Within MACE-MPA-0 (machine-learned potential), C2TiV2 (space group Immm) is found to have a frequency of the lowest Γ-point optical mode (negative values denote imaginary frequencies) of 162.7 cm-1.

A neutral S interstitial in Nb6InS8 (space group P3) (30-atom cell, from the pure elements) was studied in MACE-MPA-0 (machine-learned potential), where its energy of formation equals 1.1 eV.

Within HSE06, neutral V_F in AlBaFGe (space group P4/nmm) (32-atom cell) is found to have a theoretical E_LUMO − E_HOMO of 0.000 eV.

La2MgN2 (space group I4/mmm) was studied in PET-OMat-S (machine-learned potential), where its elastic stiffness constant C44 equals 56.48 GPa, its Poisson's ratio (Voigt–Reuss–Hill average) equals 0.250, its longitudinal sound velocity vl (polycrystalline) equals 5.123 km s⁻¹, its transverse sound velocity vt of the polycrystalline aggregate equals 2.958 km s⁻¹ and its Debye temperature (elastic) equals 362.6 K.

As4CdSi2Zn (space group I-4) was studied in r2SCAN, where its length of lattice vector a equals 5.753 Å and its c equals 10.97 Å.

Within r2SCAN, neutral v_Mo (next to 4 Mo and 12 V) in HfMo3V8 (space group P3m1) (36-atom cell) is found to have a mean outward displacement of first-shell atoms from the defect site of 0.008 Å and a largest displacement of a host atom of 0.081 Å.

A (001)-oriented surface of Ag2GeK2S4 (space group Fddd) (10.4 Å film) was studied in r2SCAN, where its theoretical minimum vertical band gap equals 2.599 eV.

Within SevenNet-l3i5+D3(BJ) (machine-learned potential), a neutral O vacancy (site 3 of 4) in Zn2GeO4 (space group R-3) (42-atom cell, from the pure elements) is found to have an energy of formation of 4.1 eV.

Neutral V_Ir (next to 8 Co and 4 Ni) in Co4Ir2NiRh (space group P4/mmm) (32-atom cell, from the pure elements) was studied in LDA (remark: doubtful: it includes the strain energy of another functional's geometry), where its energy of formation equals 3.1 eV.

Within r2SCAN, a (101) thin film of AlFe3V2 (about 11 Å thick ({310} on the underlying cubic axes), with Co for the outermost Fe) (remark: doubtful) is found to have a WF of 4.1 eV.

Within SevenNet-0 (machine-learned potential), ScUCo3Ge (space group P63mc) is found to have an arithmetic mean of the Voigt and Reuss shear moduli of 22.14 GPa, an E_Hill of 63.22 GPa, a frequency of the highest optical mode at Γ in the computed cell of 286.2 cm-1, a formation energy referenced to the P63/mmc phases of U2Co3Ge and Sc2Co3Ge of 45.64 meV per atom, a Poisson's ratio (Voigt–Reuss–Hill average) of 0.428 and a longitudinal sound velocity vl (polycrystalline) of 4.166 km s⁻¹.

Ga_Hg in AgCuGeHgTe4 (space group I-4) (1 in 5) was studied in r2SCAN, where its length of lattice vector a equals 6.306 Å, its c equals 12.20 Å, its average distance from the impurity site to the 4 nearest atoms equals 2.709 Å and its change in cell volume per atom equals -0.407 %.

Within HSE06, Rh_Cu in delafossite CuO2Sc (space group R-3m) (1 in 13) (remark: doubtful: it includes the strain energy of another functional's geometry) is found to have a ΔE_sub of 2.0 eV.

Within PBEsol, a (100)-oriented surface of Ag2AlBO4 (space group I-4) (12.0 Å film) is found to have an E_vac − E_CBM of 4.7 eV.

Within revTPSS, neutral V_Al (site 4 of 5) in Al5As5InSb (space group Cm) (36-atom cell, from the pure elements) (remark: doubtful: it includes the strain energy of another functional's geometry) is found to have an energy of formation of 2.9 eV.

Within PBEsol, SmRh2Ge2 (space group I4/mmm) is found to have a theoretical bandgap of 0.0 eV.

MoS2Te2W (space group P2/m) was studied in rVV10 (remark: without LO-TO splitting), where its highest Γ-point phonon frequency equals 386 cm-1.

Cu substituting for Mg in MgIn8 (space group I4/mmm) (1 in 4) was studied in SOGGA, where its DOS near EF (about ±0.4 eV) equals 0.455 states/eV per atom.

Within LDA, Cd_Sb in AmSb (space group R-3m) (1 in 14) (remark: doubtful) is found to have a DOS near EF (about ±0.4 eV) of 2.537 states/eV per atom.

Within LDA, Y_In (site 1 of 3) in Al3GaIn3N7 (space group Cm) (1 in 6) is found to have a theoretical largest Eg near the Fermi energy of 1.208 eV and a theoretical E_LUMO − E_HOMO of 1.208 eV.

Within PBEsol, a (010)-oriented surface of Cd5S2SeTe2 (space group Cm) (4.3 Å film) is found to have a specific surface energy of 0.3 J/m^2.

The (100) surface of Ta4N5 (space group I4/m) (13.6 Å film) was studied in r2SCAN, where its WF equals 2.9 eV.

YMo2W2Cu3O12 (space group C2/m) was studied in r2SCAN, where its mean separation ⟨d⟩ between tungsten and its 6 closest neighbors equals 1.947 Å and its mean separation ⟨d⟩ between molybdenum and its 6 closest neighbors equals 2.063 Å.

Within r2SCAN, Cs_Ba in AgBaBi (space group P63/mmc) (1 in 8) is found to have a length of lattice vector a of 4.959 Å, a c of 9.625 Å, an average distance from the impurity site to the 12 nearest atoms of 3.798 Å and a change in cell volume per atom of 2.153 %.